Simulation summary

When TiNbPt2Si2 in Pmc21 (1 + 1 superlattice) is calculated with PET-OMat-S (machine-learned potential), the θD from elastic constants is 384.4 K. We ran DFT-PBEsol on Mo1 W1 in P4/nmm, no. 129 (2 + 2 superlattice) and found that its θD from elastic constants is 407.7 K. When C1 Mg1 Zn1 in P3m1, no. 156 (3 + 3 superlattice) is calculated with DFT-PBEsol, the θD from elastic constants is 593.0 K. We ran PET-OMat-S (machine-learned potential) on Ga1 Ge1 Ni4 Sr2 in Pmm2, no. 25 (1 + 1 superlattice) and found that its θD from elastic constants is 253.9 K. When Ag1 Au1 in Pmma, no. 51 (1 + 1 superlattice) is calculated with DFT-r2SCAN, the θD from elastic constants is 185.7 K. When Ca1 Ge2 N2 Sr1 in P4mm, no. 99 (1 + 1 superlattice) is calculated with DFT-r2SCAN, the θD from elastic constants is 387.4 K. We ran DFT (LDA) on Fe6 Ge1 Si1 in Pm-3, no. 200 (1 + 1 superlattice) and found that its θD from elastic constants is 517.7 K. When C2 N2 Nb1 V1 Zr2 in Pmm2, no. 25 (1 + 1 superlattice) is calculated with SevenNet-0 (machine-learned potential), the θD from elastic constants is 576.9 K. When Au1 Ga2 In1 La1 in Imm2, no. 44 is calculated with PET-MAD-S 1.6 (machine-learned potential), the θD from elastic constants is 222.1 K. When NbMoAs2 in C2 (3 + 3 superlattice) is calculated with DFT-r2SCAN, the θD from elastic constants is 452.1 K. We ran MACE-MPA-0 (machine-learned potential) on Mg1 Pb2 S4 Sn1 in C2/m, no. 12 and found that its θD from elastic constants is 231.2 K. We ran DFT-PBEsol on Mo2NiPt in P2/m (2 + 2 superlattice) and found that its θD from elastic constants is 405.4 K. When Li2AgAuP4 in P1 (1 + 1 superlattice) is calculated with MACE-MPA-0 (machine-learned potential), the θD from elastic constants is 233.2 K. We ran DFT-r2SCAN on PdPtB in Pmn21 (1 + 1 superlattice) and found that its θD from elastic constants is 276.1 K. We ran DFT-PBEsol on VMoNi4 in Pmmn (2 + 2 superlattice) and found that its θD from elastic constants is 499.4 K. We ran PET-MAD-S 1.6 (machine-learned potential) on B1 C1 Sc4 in Imma, no. 74 (1 + 1 superlattice) and found that its θD from elastic constants is 449.7 K. When Lu2MnNi2 in Immm is calculated with PET-OMat-S (machine-learned potential), the θD from elastic constants is 242.2 K. When Ca1 Cd1 O6 Si2 in P4/mmm, no. 123 (1 + 1 superlattice) is calculated with DFT-PBEsol, the θD from elastic constants is 780.7 K. We ran PET-OMat-S (machine-learned potential) on LiYbAg2SbP in P3m1 (1 + 1 superlattice) and found that its θD from elastic constants is 227.8 K. We ran PET-OMAD-S (machine-learned potential) on Ag1 As2 Cu1 S2 in Pmc21, no. 26 (1 + 1 superlattice) and found that its θD from elastic constants is 236.3 K. When NbWIr6 in P-6m2 (1 + 1 superlattice) is calculated with MACE-MPA-0 (machine-learned potential), the θD from elastic constants is 417.9 K. When Ta3W3Au2 in R32 (1 + 1 superlattice) is calculated with PET-OMAD-S (machine-learned potential), the θD from elastic constants is 240.6 K. We ran PET-OMat-S (machine-learned potential) on Cu1 Ni1 P4 U2 in P-4m2, no. 115 (1 + 1 superlattice) and found that its θD from elastic constants is 368.8 K. When Fe1 Mn5 in Cmmm, no. 65 is calculated with MEAM (force field), the θD from elastic constants is 343.6 K. When TaCoMo in Imma (1 + 1 superlattice) is calculated with PET-OMat-S (machine-learned potential), the θD from elastic constants is 338.9 K. We ran PET-OMAD-S (machine-learned potential) on RhLi2Ga in P21/m and found that its θD from elastic constants is 318.7 K. We ran EAM (force field) on Ag1 Cu2 in Cmcm, no. 63 (remark: doubtful: it relaxed to a cell whose proportions differ from the given one's by over 8%) and found that its θD from elastic constants is 216.9 K. We ran MACE-MPA-0 (machine-learned potential) on LaCeCu2Si2 in P-3m1 (1 + 1 superlattice) and found that its θD from elastic constants is 288.5 K. When Al1 Si1 Ta1 in Pmn21, no. 31 (2 + 2 superlattice) is calculated with PET-OMat-S (machine-learned potential), the θD from elastic constants is 352.9 K. When C1 Co1 Fe1 in P2/m, no. 10 (1 + 1 superlattice) is calculated with PET-OMat-S (machine-learned potential), the θD from elastic constants is 568.2 K. We ran DFT-PBEsol on V3Mo3Sn2 in R-3 (2 + 2 superlattice) and found that its θD from elastic constants is 438.9 K. When Co2 Fe1 Mn4 Pd4 Pt1 in P1, no. 1 (2 + 2 superlattice) is calculated with MACE-MPA-0 (machine-learned potential) (remark: not the ground state), the θD from elastic constants is 315.9 K.